Simulation summary

Crystal, Symmetry, System, Method, Remark, Result
diamond (carbon), -, "carbon-aluminum pair (C_i–Al_C), charge -2, Cs symmetry, local vibrational mode: the 5th highest of 5 found about its light atoms, mostly of atoms other than the defect's C", DFT (r2SCAN), "the defect has a further local mode, which wasn't calculated", fractional contribution of a nearby carbon atom to the kinetic energy of the mode (3rd highest of 3 such contributions) 0.03
gallium nitride, -, "phosphorus-calcium pair (P_N–Ca_Ga), charge 0, C3v symmetry, local vibrational mode: the 2nd highest of 2, mainly a stretch of Ca-P, in a phonon gap", DFT (r2SCAN), -, fractional contribution of the defect's phosphorus atom to the kinetic energy of the mode 0.58; kinetic energy distribution (KED) fraction for one calcium atom 2.59 Å from the defect's phosphorus 0.24; kinetic energy fraction of the mode localised on the largest contributor of the 3 Ga neighbours at 2.21 Å from the defect P 0.04; kinetic energy fraction of the mode localized on the 2nd largest contributor of the 3 Ga neighbors at 2.21 Å from the defect P 0.04; 3rd highest kinetic energy distribution (KED) fraction among the 3 gallium atoms 2.21 Å from the defect's phosphorus 0.04; angle of the mode eigenvector to the crystallographic c axis at the defect's phosphorus atom 0 deg
beta-gallium oxide, -, "carbon-beryllium pair (C_O–Be_Ga), charge +1, at a 4-fold site of Ga, 4-fold site of Ga and a 3-fold site of O, C1 symmetry, local vibrational mode: the 2nd highest of 3, shared by the defect's Be and C", DFT (r2SCAN), -, fractional contribution of the defect's beryllium atom to the kinetic energy of the mode 0.64; fractional contribution of the defect's carbon atom to the kinetic energy of the mode 0.17; fractional contribution to the kinetic energy of the mode from one oxygen atom located 1.51 Å from the defect beryllium 0.14; fractional contribution to the kinetic energy of the mode from one oxygen atom located 1.27 Å from the defect carbon 0.02
aluminum nitride, -, "calcium-boron pair (Ca_Al–B_Al), charge -1, Cs symmetry, local vibrational mode: the highest of 3, mainly a stretch of N-B", DFT (r2SCAN), -, fractional contribution of the defect's boron atom to the kinetic energy of the mode 0.60; fractional contribution to the kinetic energy of the mode from one nitrogen atom located 1.45 Å from the defect boron 0.34; angle of the mode eigenvector to the crystallographic c axis at the defect's boron atom 8 deg
gallium arsenide, -, "vacancy-nitrogen pair (V_As–N_As), charge +1, C1 symmetry, local vibrational mode: the 3rd highest of 3", DFT (r2SCAN), the cell may be too small, fractional contribution of the defect's nitrogen atom to the kinetic energy of the mode 0.94; displacement angle θ relative to ⟨111⟩ (defect N) 2 deg
aluminum arsenide, -, "oxygen-oxygen pair (O_As–O_As), charge +2, C2v symmetry, local vibrational mode: the 8th highest of 10 found about its light atoms, in a phonon gap", DFT (r2SCAN), further local modes may be missing, fractional contribution to the mode's kinetic energy from the largest contributor of 4 aluminum atoms 1.94 Å from the defect's oxygen 0.13; proportion of the vibrational mode's kinetic energy carried by an Al neighbour 1.94 Å away from the O of the defect (2nd greatest share of 4 such neighbours) 0.12; fractional contribution to the mode's kinetic energy from the 3rd largest contributor of 4 aluminum atoms 1.94 Å from the defect's oxygen 0.12; 4th largest fractional contribution to the kinetic energy of the mode among the 4 aluminum atoms 1.94 Å from the defect's oxygen atom 0.12; fraction of the mode's kinetic energy on one of the two O atoms of the defect 0.06; fractional contribution to the mode's kinetic energy from the defect's other oxygen atom 0.05
4H-silicon carbide, -, "oxygen-carbon pair (O_i–C_i), 4H polytype, charge -2, C1 symmetry, local vibrational mode: the 2nd highest of 4 found about its light atoms", DFT (r2SCAN), -, fractional contribution of the defect's carbon atom to the kinetic energy of the mode 0.38; proportion of the vibrational mode's kinetic energy localised on one carbon atom 1.47 Å from the defect's carbon 0.38; fractional contribution of the defect's oxygen atom to the kinetic energy of the mode 0.06; kinetic energy distribution (KED) fraction for one silicon atom 1.74 Å from the defect's carbon 0.06; angle of the mode eigenvector to the crystallographic c axis at the defect's carbon atom 50 deg
zinc-blende InP, F-43m, "N on P's site next to O on P's site, charge +1, Cs symmetry, local vibrational mode: the highest of 6, mainly a stretch of In-N", DFT (r2SCAN), the structure may be metastable in r2SCAN, fractional contribution of the defect's nitrogen atom to the kinetic energy of the mode 0.94; fractional contribution to the kinetic energy of the mode from one indium atom located 2.17 Å from the defect nitrogen 0.04; displacement angle θ relative to ⟨111⟩ (defect N) 22 deg
baddeleyite (zirconia), -, "silicon-gallium pair (Si_Zr–Ga_Zr), charge -1, C1 symmetry, local vibrational mode: the highest of 3", DFT (r2SCAN), -, fractional contribution of the defect's silicon atom to the kinetic energy of the mode 0.35; fractional contribution to the kinetic energy of the mode from one oxygen atom located 1.66 Å from the defect silicon 0.33; fractional contribution to the kinetic energy of the mode from one oxygen atom located 1.65 Å from the defect silicon 0.24
alpha-quartz germanium dioxide, -, "phosphorus-nitrogen pair (P_Ge–N_O), charge 0, C1 symmetry, local vibrational mode: the 7th highest of 7, in a phonon gap", DFT (r2SCAN), -, fractional contribution to the mode's kinetic energy from the largest contributor of 3 oxygen atoms 1.58 Å from the defect's phosphorus 0.24; proportion of the vibrational mode's kinetic energy carried by an O neighbour 1.58 Å away from the P of the defect (2nd greatest share of 3 such neighbours) 0.22; fractional contribution of the defect's phosphorus atom to the kinetic energy of the mode 0.17; kinetic energy distribution (KED) fraction for one germanium atom in the vicinity of the defect 0.09; fractional contribution of the defect's nitrogen atom to the kinetic energy of the mode 0.06; fractional contribution to the mode's kinetic energy from the 3rd largest contributor of 3 oxygen atoms 1.58 Å from the defect's phosphorus 0.05